PbTe$_3$ (space group P4/mmm, no. 123) by HSE06+D3 → density 7.81 g/cm³, energy above competing phases 76 meV/atom
Ti$_5$VC$_3$ (space group C2/m, no. 12) by r²SCAN → density 4.71 g/cm³, energy above competing phases 80 meV/atom, cohesive energy 6.33 eV/atom, states at Fermi level 0.75 per eV per atom
BaCa$_2$O$_3$ (space group P$\bar{3}$m1, no. 164) by r²SCAN → density 4.58 g/cm³, energy above competing phases 88 meV/atom, cohesive energy 5.43 eV/atom
Tl$_2$Ni$_3$F$_8$ (space group R$\bar{3}$m, no. 166) by r2SCAN+U → density 5.81 g/cm³, energy above competing phases 45 meV/atom
Gd$_4$Ga$_2$O$_9$ (space group P2$_1$/c, no. 14) by r²SCAN → density 6.98 g/cm³, energy above competing phases 27 meV/atom, cohesive energy 6.35 eV/atom
Sc$_4$V$_{23}$NiGe$_{24}$ (space group C2, no. 5) by GGA-PBEsol → density 6.88 g/cm³, energy above competing phases 14 meV/atom, states at Fermi level 0.36 per eV per atom
Y2Co2Ga (space group Immm) by r²SCAN → density 6.44 g/cm³, energy above competing phases 70 meV/atom, cohesive energy 4.43 eV/atom, states at Fermi level 0.35 per eV per atom
FeAlGe (space group I4mm, no. 107) by r²SCAN → density 6.58 g/cm³, energy above competing phases 121 meV/atom, cohesive energy 4.09 eV/atom, states at Fermi level 0.23 per eV per atom
AlSe (space group P6$_3$/mmc, no. 194) by r2SCAN+rVV10 → density 3.52 g/cm³, energy above competing phases 7 meV/atom, cohesive energy 4.04 eV/atom
Co$_4$GaGe$_3$ (space group R3, no. 146) by OFR2 → density 9.09 g/cm³, states at Fermi level 0.68 per eV per atom
Ba$_{24}$CoMo$_7$O$_{48}$ (space group P$\bar{1}$, no. 2) by r²SCAN → density 6.20 g/cm³, energy above competing phases 19 meV/atom, cohesive energy 5.59 eV/atom
CaAs$_2$P (space group P$\bar{1}$, no. 2) by r²SCAN → density 4.09 g/cm³, energy above competing phases 5 meV/atom, cohesive energy 3.50 eV/atom